Calculated properties

| compound | system | theory | remark | thermodynamic threshold energy at 0 K [eV] |
|---|---|---|---|---|
| the gas-phase dissociative electron attachment e⁻ + ZrH → Zr + H⁻ | - | B2GP-PLYP-D3(BJ)//ωB97X-D3(BJ) | not checked against measurements; a ground state's spin is unsure; an atom's spin-orbit lowering may be too small | 1.88 |
| gas-phase electron-impact dissociative ionization Co(CO)(NO) + e⁻ → NO⁺ + Co(CO) + 2e⁻ | - | B2GP-PLYP-D3(BJ)//ωB97X-D3(BJ) | not checked against measurements | 11.26 |
| gas-phase dissociative electron attachment e⁻ + ReO3(OMe) → ReO3 + OCH3⁻ | - | ωB97M-V//ωB97X-D3(BJ) | not checked against measurements | 2.61 |
| gas-phase dissociative electron attachment e⁻ + RhCp(chd) → Rh(chd) + Cp⁻ | chd: 1,3-cyclohexadiene | r2SCAN-D4//ωB97X-D3(BJ) | not checked against measurements | 2.83 |
| dissociative attachment (e + SF → S + F⁻, gas phase) | - | B2GP-PLYP-D3(BJ)//ωB97X-D3(BJ) | not checked against measurements | 0.18 |
| gas-phase dissociative electron attachment e⁻ + SnCl2(SMe2) → SnCl2⁻ + Me2S | - | ωB97M-V//ωB97X-D3(BJ) | not checked against measurements | -0.75 |
| O⁻ formation from gaseous WOCl4(C2H4) by electron-induced ion-pair dissociation, leaving WCl4(C2H4)⁺ | - | PBE0-D3(BJ)//ωB97X-D3(BJ) | not checked against measurements | 12.19 |
| C2H5⁻ + CF3 fragmentation channel in DEA to gaseous CF3CH2CH3 | parent molecule: 1,1,1-trifluoropropane | B2GP-PLYP-D3(BJ)//ωB97X-D3(BJ) | not checked against measurements | 4.55 |